DFT results

gaseous Y2(C4H14NSi2)6 in the saturated vapor over solid Y2(C4H14NSi2)6 (C4H14NSi2 has SMILES C[SiH](C)[N-][SiH](C)C) (molecular crystal in the P1̄ structure, primitive cell of 2 formula units) was studied in r²SCAN+rVV10//rev-vdW-DF2 (remark: the same calculation in rev-vdW-DF2 missed its lab check on differences between like compounds; melting and decomposition are ignored), where its mole fraction at the temperature giving a vapor pressure of 1 Torr equals 7.9e-07.

Within rev-vdW-DF2, gaseous Ga2(C2H4S2)2(Me)2 in the saturated vapor over solid Ga2(C2H4S2)2(Me)2 (C2H4S2 has SMILES [S-]CC[S-]) (crystal of discrete molecules packed in P1̄, 1 f.u. in the primitive cell) (remark: this method missed its lab check on differences between like compounds; melting and decomposition are ignored; this method overstates metal-organics' vapor pressures, on average over tenfold; a free molecule has an imaginary mode; this functional's sublimation energies depend on the pseudopotentials) is found to have a mole fraction at the temperature giving a vapor pressure of 1 Torr of 0.63.

Within r²SCAN+rVV10//rev-vdW-DF2, gaseous HfCl4 in the saturated vapor over solid HfCl4 (one-dimensional polymer, space group P2/c, primitive-cell Z = 2) (remark: the same calculation in rev-vdW-DF2 missed its lab check on differences between like compounds; melting and decomposition are ignored) is found to have a mole fraction at the temperature giving a vapor pressure of 1 Torr of 1.

Within r²SCAN-D4//rev-vdW-DF2, gaseous AlC8H18NO in the saturated vapor over solid Al2(C6H12NO)2(Me)4 (C6H12NO has SMILES CC([O-])=NC(C)(C)C) (molecular crystal, space group C2) (remark: the same calculation in rev-vdW-DF2 missed its lab check on differences between like compounds; melting and decomposition are ignored; this method overstates metal-organics' vapor pressures, on average over tenfold) is found to have a mole fraction at the temperature giving a vapor pressure of 1 Torr of 0.96.

gaseous CuC14H25N2O in the saturated vapor over solid Cu2(C14H25N2O)2 (C14H25N2O has SMILES COC(=NC1CCCCC1)[N-]C1CCCCC1) (molecular crystal in the P21/c structure, primitive cell of 2 formula units) was studied in rev-vdW-DF2 (remark: this method missed its lab check on differences between like compounds; melting and decomposition are ignored; this method overstates metal-organics' vapor pressures, on average over tenfold; a very soft mode may overstate the entropy and pressure; this functional's sublimation energies depend on the pseudopotentials), where its mole fraction at the temperature giving a vapor pressure of 1 Torr equals 1.5e-16.

Within rev-vdW-DF2, gaseous Zn2(C10H24N3O)2(Et)2 in the saturated vapor over solid Zn2(C10H24N3O)2(Et)2 (C10H24N3O has SMILES CN(C)CC([O-])(CN(C)C)CN(C)C) (crystal of discrete molecules packed in P1̄, 1 f.u. in the primitive cell) (remark: this method missed its lab check on differences between like compounds; melting and decomposition are ignored; this method overstates metal-organics' vapor pressures, on average over tenfold; this functional's sublimation energies depend on the pseudopotentials) is found to have a mole fraction at the temperature giving a vapor pressure of 1 Torr of 0.0012.

Within r²SCAN+rVV10//rev-vdW-DF2, gaseous In2Br6 in the saturated vapor over solid InBr3 (layer structure, SG C2/m, 2 f.u./primitive cell) (remark: the same calculation in rev-vdW-DF2 missed its lab check on differences between like compounds; melting and decomposition are ignored; the volume may be wrong, to judge by measurements) is found to have a mole fraction at the temperature giving a vapor pressure of 1 Torr of 0.49.

gaseous TaI5 in the saturated vapor over solid Ta2I10 (hypothetical P1̄ molecular crystal with the packing of its Nb counterpart, primitive cell with Z = 1) was studied in r²SCAN-D4//rev-vdW-DF2 (remark: the same calculation in rev-vdW-DF2 missed its lab check on differences between like compounds; melting and decomposition are ignored; the crystal's vibrations may need more k-points), where its mole fraction at the temperature giving a vapor pressure of 1 Torr equals 1.

gaseous Cu2(C10H21N2)2 in the saturated vapor over solid Cu2(C10H21N2)2 (C10H21N2 has SMILES CCC(C)N=C(C)[N-]C(C)CC) (molecular crystal, C2/c, Z = 2 (primitive cell), ordered model of the disordered structure) was studied in r²SCAN+rVV10//rev-vdW-DF2 (remark: the same calculation in rev-vdW-DF2 missed its lab check on differences between like compounds; melting and decomposition are ignored; the crystal's structure is less sure, from a coarse mesh; a very soft mode may overstate the entropy and pressure), where its mole fraction at the temperature giving a vapor pressure of 1 Torr equals 1.

Within rev-vdW-DF2, gaseous Nb2Cl10 in the saturated vapor over solid Nb2Cl10 (molecular crystal, space group C2/m, 3 formula units per primitive cell) (remark: this method missed its lab check on differences between like compounds; melting and decomposition are ignored; this functional's sublimation energies depend on the pseudopotentials) is found to have a mole fraction at the temperature giving a vapor pressure of 1 Torr of 2.2e-05.

Within rev-vdW-DF2, gaseous SnC3ClH7O in the saturated vapor over solid Sn2(OiPr)2Cl2 (molecular crystal in the P21/c structure, primitive cell of 2 formula units) (remark: this method missed its lab check on differences between like compounds; melting and decomposition are ignored; this method overstates metal-organics' vapor pressures, on average over tenfold; the molecule's bonding changes as it leaves the crystal; this functional's sublimation energies depend on the pseudopotentials) is found to have a mole fraction at the temperature giving a vapor pressure of 1 Torr of 0.0030.

Within PBE0-D4//rev-vdW-DF2, gaseous MoCl5 in the saturated vapor over solid Mo2Cl10 (molecular crystal, space group P-1, 1 formula unit per primitive cell) (remark: the same calculation in rev-vdW-DF2 missed its lab check on differences between like compounds; melting and decomposition are ignored; the crystal has an imaginary mode; the crystal's vibrations may need more k-points; the crystal's electronic state is unsure) is found to have a mole fraction at the temperature giving a vapor pressure of 1 Torr of 1.